Computed values

crystal, space group, system, theory, remark, result
Ga₂AlBN₄, "Pm, no. 6", constrained to the In₂AlBN₄ lattice, DFT (PBEsol), doubtful, m_h* (harmonic average over directions) 0.424 mₑ
SnO2, P3221, -, r2SCAN meta-GGA, doubtful, m_h* (harmonic average over directions) 6.589 mₑ
MgZn₃S₂Se₂, "P3m1, no. 156", at 2 GPa, GLLB-SC, -, m_h* (harmonic average over directions) 0.403 mₑ
W₂Mo₂S₇Se, "Pm, no. 6", "-1.5% biaxial strain in (001), no Poisson relaxation", PBE+D3(BJ), -, m_h* (harmonic average over directions) 0.765 mₑ; strain energy per atom 7.802 meV atom⁻¹; average in-plane stress (tensile positive) -4.618 GPa
tin carbide, "P3m1, no. 156", -, revPBE, -, m_h* (harmonic average over directions) 0.195 mₑ
zinc metastannate, "R32, no. 155", -2.4% isotropic strain within the (0001) plane, DFT-LDA, -, m_h* (harmonic average over directions) 1.544 mₑ
Ag2LiScCl6, Fm-3m, at 6 GPa, DFT (PBEsol), -, m_h* (harmonic average over directions) 1.157 mₑ
Sc₇InN₈, "P2/m, no. 10", uniaxial strain ε = -3.6% along [001], DFT (PBE), doubtful: the gap is so narrow that the bands may be inverted, m_h* (harmonic average over directions) 0.387 mₑ